{"formula": "Mn at the Σ13 (510) symmetric tilt boundary with a [001] tilt axis in bcc molybdenum", "case": "1.32 solute atoms/nm²", "xc": "RPBE", "remark": "the same calculation in r2SCAN missed its lab check", "segregation energy from its most stable site in bulk Mo (negative if bound) (most stable site) [eV]": -0.53}